Pb2ZnF6 [I4/mmm] by PBE0 → average volume per atom 14 Å³/atom